Computed values

| Formula | Space group | Theory | Result | measured |
|---|---|---|---|---|
| triclinic K2UBrCl6 | P1 | r²SCAN+U shifted to the HSE06 gap | refractive index at 589 nm (at 52° from c) 1.54; refractive index at 589 nm (at 33° from a) 1.68; refractive index at 589 nm (at 39° from c) 2.11 | - |
| CeMo2O8 | P-3m1 | r²SCAN+rVV10 shifted to the HSE06 gap | refractive index at 589 nm (across c) 2.24; refractive index at 589 nm (along c) 2.19 | - |
| tetragonal SrMg3TiN4 | I4_1/a | r²SCAN shifted to the HSE06 gap | refractive index at 589 nm (across c) 2.39; refractive index at 589 nm (along c) 2.32 | - |
| rhombohedral CrSe2 | R3m | r²SCAN+rVV10 shifted to the HSE06 gap | refractive index at 589 nm (across c) 4.01; refractive index at 589 nm (along c) 4.06 | - |
| tetragonal AcAgS2 | P-42_1m | r²SCAN+rVV10 shifted to the HSE06 gap | refractive index at 589 nm (across c) 2.61; refractive index at 589 nm (along c) 2.47 | - |
| triclinic BaAu2SiSe3S | P1 | r²SCAN+rVV10 shifted to the HSE06 gap | refractive index at 589 nm (at 40° from c) 2.72; refractive index at 589 nm (at 55° from c) 2.86; refractive index at 589 nm (at 21° from a) 2.94 | - |
| orthorhombic Yb3O4Br | Cmcm | r²SCAN shifted to the HSE06 gap | refractive index at 589 nm (along a) 1.89; refractive index at 589 nm (along b) 1.86; refractive index at 589 nm (along c) 1.91 | - |
| orthorhombic La2NI2F | Ibam | r²SCAN+rVV10 shifted to the HSE06 gap | refractive index at 589 nm (along a) 2.26; refractive index at 589 nm (along b) 2.22; refractive index at 589 nm (along c) 2.32 | - |
| hexagonal K2ReO3 | P6_3/mcm | r²SCAN shifted to the HSE06 gap | refractive index at 589 nm (across c) 1.93; refractive index at 589 nm (along c) 2.46 | - |
| trigonal HgNiOsO6 | P312 | r²SCAN+U shifted to the HSE06 gap | refractive index at 589 nm (across c) 3.53; refractive index at 589 nm (along c) 3.84 | - |
| rhombohedral Tl4Tb3TmS8 | R-3m | r²SCAN+rVV10 shifted to the HSE06 gap | refractive index at 589 nm (across c) 2.73; refractive index at 589 nm (along c) 2.83 | - |
| γ-BiB3O6 | P21/c | r²SCAN shifted to the HSE06 gap | refractive index at 589 nm (at 6° from a) 1.98; refractive index at 589 nm (along b) 1.98; refractive index at 589 nm (nearly perpendicular to the ab plane) 2.03 | BiB3O6 (C2): refractive index = 1.917 (single crystal, at 1064 nm, greatest principal value, 298 K) |
| triclinic C28H18N4O8Zn2 | P-1 | r²SCAN+rVV10 shifted to the HSE06 gap | refractive index at 589 nm (at 23° from c) 1.68; refractive index at 589 nm (at 23° from b) 1.83; refractive index at 589 nm (at 36° from a) 1.99 | - |
| rhombohedral CaSc2PaS6 | R3 | r²SCAN shifted to the HSE06 gap | refractive index at 589 nm (across c) 2.91; refractive index at 589 nm (along c) 3.09 | - |
| triclinic C16H15Br3S2 | P-1 | r²SCAN+rVV10 shifted to the HSE06 gap | refractive index at 589 nm (at 25° from a) 1.62; refractive index at 589 nm (at 24° from b) 2.02; refractive index at 589 nm (at 46° from c) 2.25 | - |
| triclinic ZnSnF4 | P1 | r²SCAN shifted to the HSE06 gap | refractive index at 589 nm (nearly perpendicular to the ab plane) 1.72; refractive index at 589 nm (at 8° from a) 1.76; refractive index at 589 nm (at 8° from b) 1.84 | - |